Q: What does optB88-vdW//rev-vdW-DF2 give for an adlayer of (CH3)3CN on Mo(321) (1.67 nm² cell) (remark: not checked against measurements)?
A: The adsorbate formation energy, averaged over all adsorbates at 4.2/nm², with respect to CH4(g), NH3(g) and H2(g) is 1.12 eV.

Task: estimate the r2SCAN+rVV10//rev-vdW-DF2 result for atomic chlorine adsorbed as a layer on Al-terminated RuAl(100) (surface cell area 1.07 nm²) (remark: not checked against measurements; the surface itself rearranges; at best metastable in rev-vdW-DF2).
Answer: mean energy of formation per adsorbate from Cl2(g) at 12.1 per nm² -1.90 eV

Task: estimate the rev-vdW-DF2 result for C5H5 adsorbed on Ni(111) (surface cell area 1.32 nm²) (remark: not checked against measurements; at best metastable in rev-vdW-DF2).
Answer: average formation energy per adsorbate with respect to CH4 and H2 gases, 3.8 adsorbates/nm² 5.01 eV

Q: What does rev-vdW-DF2 give for NH2 adlayer on the N/Ti-terminated TiN(100) surface (surface cell area 1.07 nm²) (remark: not checked against measurements)?
A: The average formation energy per adsorbate with respect to NH3 and H2 gases, 0.9 adsorbates/nm² is -0.32 eV, the average formation energy per adsorbate with respect to NH3 and H2 gases, 3.7 adsorbates/nm² is -0.38 eV, the average formation energy per adsorbate with respect to NH3 and H2 gases, 5.6 adsorbates/nm² is -0.38 eV, the average formation energy per adsorbate with respect to NH3 and H2 gases, 7.5 adsorbates/nm² is -0.37 eV, the average formation energy per adsorbate with respect to NH3 and H2 gases, 9.3 adsorbates/nm² is -0.34 eV and the average formation energy per adsorbate with respect to NH3 and H2 gases, 11.2 adsorbates/nm² is -0.30 eV.

Task: estimate the RPBE//rev-vdW-DF2 result for an adlayer of atomic O on Si-terminated MnP-type RhSi(011) (axes b < a < c) (1.58 nm² cell) (remark: not checked against measurements; the surface itself rearranges; at best metastable in rev-vdW-DF2; may be far too high, as forms that rebuild the surface were set aside).
Answer: mean energy of formation per adsorbate from O2(g) at 15.2 per nm² -1.73 eV

Task: estimate the r2SCAN+rVV10//rev-vdW-DF2 result for an adlayer of CN on the Al termination of Al3Ti(110) (surface cell area 1.4 nm²) (remark: not checked against measurements; the surface itself rearranges; may be far too high, as forms that rebuild the surface were set aside).
Answer: adsorbate formation energy, averaged over all adsorbates at 7.1/nm², with respect to CH4(g), NH3(g) and H2(g) 2.32 eV and adsorbate formation energy, averaged over all adsorbates at 8.6/nm², with respect to CH4(g), NH3(g) and H2(g) 2.43 eV

Task: estimate the rev-vdW-DF2 result for a CH3O overlayer on the Al-terminated (110) face of γ-TiAl (surface cell area 1.37 nm²) (remark: not checked against measurements; at best metastable in rev-vdW-DF2; may be far too high, as forms that rebuild the surface were set aside).
Answer: adsorbate formation energy, averaged over all adsorbates at 17.5/nm², with respect to CH4(g), H2O(g) and H2(g) 1.48 eV

Q: What does r2SCAN+rVV10//rev-vdW-DF2 give for an adlayer of Cp on Sc/Si-terminated ScSi(010) (axes c < a < b) (surface cell area 1.16 nm²) (remark: not checked against measurements)?
A: The average formation energy per adsorbate with respect to CH4 and H2 gases, 0.9 adsorbates/nm² is 4.65 eV, the average formation energy per adsorbate with respect to CH4 and H2 gases, 1.7 adsorbates/nm² is 4.65 eV, the average formation energy per adsorbate with respect to CH4 and H2 gases, 2.6 adsorbates/nm² is 4.75 eV, the average formation energy per adsorbate with respect to CH4 and H2 gases, 3.4 adsorbates/nm² is 4.81 eV, the average formation energy per adsorbate with respect to CH4 and H2 gases, 4.3 adsorbates/nm² is 5.35 eV and the average formation energy per adsorbate with respect to CH4 and H2 gases, 5.2 adsorbates/nm² is 5.67 eV.

Q: What does RPBE//rev-vdW-DF2 give for N(CH3)2 adlayer on the Al/Sc-terminated Al3Sc(111) surface (surface cell area 1.16 nm²) (remark: not checked against measurements; the surface itself rearranges)?
A: The adsorbate formation energy, averaged over all adsorbates at 6.0/nm², with respect to CH4(g), NH3(g) and H2(g) is 2.89 eV.

Q: What does rev-vdW-DF2 give for the rhodium (211) surface with adsorbed NH2 (surface cell area 1.07 nm²) (remark: the surface itself rearranges)?
A: The average formation energy per adsorbate with respect to NH3 and H2 gases, 15.0 adsorbates/nm² is 0.13 eV.

Q: What does optB88-vdW//rev-vdW-DF2 give for a layer of CHC adsorbed on the (001) face of beta-Mo2N terminated by both molybdenum and nitrogen (surface cell area 1.08 nm²) (remark: not checked against measurements; the surface itself rearranges; the program warned about an electronic state)?
A: The average formation energy per adsorbate with respect to CH4 and H2 gases, 11.1 adsorbates/nm² is 3.31 eV and the average formation energy per adsorbate with respect to CH4 and H2 gases, 12.0 adsorbates/nm² is 3.41 eV.

Q: What does optB88-vdW//rev-vdW-DF2 give for an adlayer of WCp on Si-terminated tetragonal WSi2(112) (1.66 nm² cell) (remark: not checked against measurements)?
A: The average formation energy per adsorbate with respect to solid W, CH4 gas and H2 gas, 0.6 adsorbates/nm² is 3.89 eV, the average formation energy per adsorbate with respect to solid W, CH4 gas and H2 gas, 1.2 adsorbates/nm² is 3.89 eV, the average formation energy per adsorbate with respect to solid W, CH4 gas and H2 gas, 1.8 adsorbates/nm² is 3.87 eV, the average formation energy per adsorbate with respect to solid W, CH4 gas and H2 gas, 2.4 adsorbates/nm² is 3.87 eV, the average formation energy per adsorbate with respect to solid W, CH4 gas and H2 gas, 3.0 adsorbates/nm² is 4.13 eV and the average formation energy per adsorbate with respect to solid W, CH4 gas and H2 gas, 3.6 adsorbates/nm² is 4.37 eV.

Task: estimate the optB88-vdW//rev-vdW-DF2 result for an adlayer of CN on the Al termination of Al3Ta(110) (surface cell area 1.4 nm²) (remark: not checked against measurements).
Answer: adsorbate formation energy, averaged over all adsorbates at 0.7/nm², with respect to CH4(g), NH3(g) and H2(g) 2.16 eV

Task: estimate the r2SCAN+rVV10//rev-vdW-DF2 result for CN adlayer on the Al-terminated θ-CuAl2(001) surface (surface cell area 1.46 nm²) (remark: not checked against measurements).
Answer: adsorbate formation energy, averaged over all adsorbates at 0.7/nm², with respect to CH4(g), NH3(g) and H2(g) 2.22 eV and adsorbate formation energy, averaged over all adsorbates at 2.7/nm², with respect to CH4(g), NH3(g) and H2(g) 2.43 eV

Task: estimate the r2SCAN+rVV10//rev-vdW-DF2 result for OH adlayer on the Si/Ti-terminated Ti5Si3(0001) surface (surface cell area 1.44 nm²) (remark: not checked against measurements; run without spin, with rev-vdW-DF2's change with spin added; the program warned about an electronic state).
Answer: average formation energy per adsorbate with respect to H2O and H2 gases, 0.7 adsorbates/nm² -2.50 eV and average formation energy per adsorbate with respect to H2O and H2 gases, 2.8 adsorbates/nm² -2.18 eV

Q: What does rev-vdW-DF2 give for an adlayer of N(CH3)2 on the Si termination of NiSi2(111) (surface cell area 1.15 nm²) (remark: not checked against measurements)?
A: The adsorbate formation energy, averaged over all adsorbates at 0.9/nm², with respect to CH4(g), NH3(g) and H2(g) is 0.87 eV, the adsorbate formation energy, averaged over all adsorbates at 1.7/nm², with respect to CH4(g), NH3(g) and H2(g) is 0.86 eV, the adsorbate formation energy, averaged over all adsorbates at 2.6/nm², with respect to CH4(g), NH3(g) and H2(g) is 0.87 eV, the adsorbate formation energy, averaged over all adsorbates at 3.5/nm², with respect to CH4(g), NH3(g) and H2(g) is 0.92 eV, the adsorbate formation energy, averaged over all adsorbates at 4.3/nm², with respect to CH4(g), NH3(g) and H2(g) is 1.04 eV and the adsorbate formation energy, averaged over all adsorbates at 5.2/nm², with respect to CH4(g), NH3(g) and H2(g) is 1.26 eV.

Q: What does optB88-vdW//rev-vdW-DF2 give for CH2CHCH2 adlayer on the Al/Ni-terminated NiAl(110) surface (surface cell area 0.94 nm²) (remark: not checked against measurements)?
A: The average formation energy per adsorbate with respect to CH4 and H2 gases, 1.1 adsorbates/nm² is 2.88 eV, the average formation energy per adsorbate with respect to CH4 and H2 gases, 2.1 adsorbates/nm² is 2.98 eV, the average formation energy per adsorbate with respect to CH4 and H2 gases, 3.2 adsorbates/nm² is 3.02 eV, the average formation energy per adsorbate with respect to CH4 and H2 gases, 4.3 adsorbates/nm² is 3.03 eV, the average formation energy per adsorbate with respect to CH4 and H2 gases, 5.3 adsorbates/nm² is 3.28 eV and the average formation energy per adsorbate with respect to CH4 and H2 gases, 8.5 adsorbates/nm² is 3.72 eV.

Q: What does r2SCAN+rVV10//rev-vdW-DF2 give for adsorbed O atoms on the Ni-terminated δ-Ni2Si(100) facet (b < a < c setting) (surface cell area 1.05 nm²) (remark: not checked against measurements; may be too high, as it was run without spin)?
A: The mean energy of formation per adsorbate from O2(g) at 1.0 per nm² is -2.83 eV, the mean energy of formation per adsorbate from O2(g) at 3.8 per nm² is -2.82 eV and the mean energy of formation per adsorbate from O2(g) at 5.7 per nm² is -2.70 eV.

Q: What does RPBE//rev-vdW-DF2 give for atomic silicon overlayer on the platinum (111) surface (surface cell area 1.29 nm²)?
A: The average formation energy per adsorbate with respect to SiH4 and H2 gases, 0.8 adsorbates/nm² is -1.42 eV, the average formation energy per adsorbate with respect to SiH4 and H2 gases, 2.3 adsorbates/nm² is -1.37 eV, the average formation energy per adsorbate with respect to SiH4 and H2 gases, 4.7 adsorbates/nm² is -1.27 eV, the average formation energy per adsorbate with respect to SiH4 and H2 gases, 5.4 adsorbates/nm² is -1.18 eV, the average formation energy per adsorbate with respect to SiH4 and H2 gases, 9.3 adsorbates/nm² is -0.80 eV and the average formation energy per adsorbate with respect to SiH4 and H2 gases, 15.5 adsorbates/nm² is -0.48 eV.

Task: estimate the rev-vdW-DF2 result for an adlayer of OH on the Si termination of Mo5Si3(110) (surface cell area 1.01 nm²) (remark: not checked against measurements; the surface itself rearranges).
Answer: average formation energy per adsorbate with respect to H2O and H2 gases, 19.9 adsorbates/nm² -0.48 eV

Q: What does r2SCAN+rVV10//rev-vdW-DF2 give for an atomic N adlayer on Si-terminated hexagonal MoSi2(10-11) (surface cell area 1.07 nm²) (remark: not checked against measurements)?
A: The mean energy of formation per adsorbate from N2(g) at 0.9 per nm² is -0.50 eV.

Q: What does r2SCAN+rVV10//rev-vdW-DF2 give for atomic fluorine adsorbed as a layer on Si-terminated NbSi2(10-12) (surface cell area 1.53 nm²) (remark: not checked against measurements; the surface itself rearranges; lies above a mixture of thinner and denser layers in rev-vdW-DF2)?
A: The mean energy of formation per adsorbate from F2(g) at 5.9 per nm² is -4.22 eV.

Task: estimate the rev-vdW-DF2 result for atomic oxygen overlayer on the copper (111) surface (surface cell area 0.9 nm²) (remark: the surface itself rearranges; at best metastable in rev-vdW-DF2; may be far too high, as forms that rebuild the surface were set aside).
Answer: mean energy of formation per adsorbate from O2(g) at 10.0 per nm² -1.34 eV and mean energy of formation per adsorbate from O2(g) at 13.3 per nm² -0.55 eV

Q: What does r2SCAN+rVV10//rev-vdW-DF2 give for an adlayer of CH3O on the Si termination of Mo3Si(110) (surface cell area 1.35 nm²) (remark: not checked against measurements; the surface itself rearranges; at best metastable in rev-vdW-DF2; may be far too high, as forms that rebuild the surface were set aside)?
A: The adsorbate formation energy, averaged over all adsorbates at 13.3/nm², with respect to CH4(g), H2O(g) and H2(g) is 1.07 eV and the adsorbate formation energy, averaged over all adsorbates at 14.0/nm², with respect to CH4(g), H2O(g) and H2(g) is 1.30 eV.

Q: What does rev-vdW-DF2 give for atomic carbon overlayer on the iridium (211) surface (surface cell area 1.09 nm²) (remark: lies above a mixture of thinner and denser layers in rev-vdW-DF2)?
A: The average formation energy per adsorbate with respect to CH4 and H2 gases, 6.4 adsorbates/nm² is 1.71 eV.

Task: estimate the rev-vdW-DF2 result for an adlayer of atomic I on Hf/N-terminated HfN(100) (1.03 nm² cell) (remark: not checked against measurements; the program warned about an electronic state).
Answer: mean energy of formation per adsorbate from I2(g) at 1.0 per nm² -2.60 eV, mean energy of formation per adsorbate from I2(g) at 1.9 per nm² -2.53 eV, mean energy of formation per adsorbate from I2(g) at 2.9 per nm² -2.46 eV, mean energy of formation per adsorbate from I2(g) at 3.9 per nm² -2.42 eV, mean energy of formation per adsorbate from I2(g) at 4.9 per nm² -2.40 eV and mean energy of formation per adsorbate from I2(g) at 5.8 per nm² -2.24 eV

Task: estimate the optB88-vdW//rev-vdW-DF2 result for an adlayer of OH on Si-terminated ZrSi2(021) (axes c < a < b) (0.92 nm² cell) (remark: not checked against measurements; the surface itself rearranges; at best metastable in rev-vdW-DF2; lies above a mixture of thinner and denser layers in rev-vdW-DF2; may be far too high, as forms that rebuild the surface were set aside).
Answer: average formation energy per adsorbate with respect to H2O and H2 gases, 16.4 adsorbates/nm² -1.12 eV

Task: estimate the r2SCAN+rVV10//rev-vdW-DF2 result for a layer of Cl adatoms on NiSi(010) with Ni/Si termination (lattice constants b < a < c) (surface cell area 1.16 nm²) (remark: not checked against measurements; at best metastable in rev-vdW-DF2).
Answer: mean energy of formation per adsorbate from Cl2(g) at 13.9 per nm² -1.21 eV

Q: What does RPBE//rev-vdW-DF2 give for an adlayer of TiCp on Si-terminated C49-TiSi2(021) (axes a < c < b) (surface cell area 1.36 nm²) (remark: not checked against measurements; lies above a mixture of thinner and denser layers in rev-vdW-DF2)?
A: The average formation energy per adsorbate with respect to solid Ti, CH4 gas and H2 gas, 3.7 adsorbates/nm² is 5.43 eV.

Q: What does rev-vdW-DF2 give for an adlayer of atomic O on Si-terminated TiSi(210) (axes b < c < a) (0.97 nm² cell) (remark: not checked against measurements)?
A: The mean energy of formation per adsorbate from O2(g) at 1.0 per nm² is -4.04 eV, the mean energy of formation per adsorbate from O2(g) at 4.1 per nm² is -4.01 eV, the mean energy of formation per adsorbate from O2(g) at 6.2 per nm² is -3.94 eV and the mean energy of formation per adsorbate from O2(g) at 8.2 per nm² is -3.87 eV.

Q: What does r2SCAN+rVV10//rev-vdW-DF2 give for an adlayer of Me-amd on Co/Si-terminated CoSi(100) (1.56 nm² cell, Me-amd: N,N'-dimethylacetamidinate) (remark: not checked against measurements; at best metastable in rev-vdW-DF2; a forced packing, past saturation; the slab's lower magnetic state isn't used)?
A: The adsorbate formation energy, averaged over all adsorbates at 4.5/nm², with respect to CH4(g), NH3(g) and H2(g) is 4.14 eV.

Q: What does RPBE//rev-vdW-DF2 give for an adlayer of Cp on Al/Co-terminated CoAl(110) (0.91 nm² cell) (remark: not checked against measurements)?
A: The average formation energy per adsorbate with respect to CH4 and H2 gases, 1.1 adsorbates/nm² is 6.41 eV, the average formation energy per adsorbate with respect to CH4 and H2 gases, 2.2 adsorbates/nm² is 6.47 eV, the average formation energy per adsorbate with respect to CH4 and H2 gases, 3.3 adsorbates/nm² is 6.86 eV and the average formation energy per adsorbate with respect to CH4 and H2 gases, 4.4 adsorbates/nm² is 7.05 eV.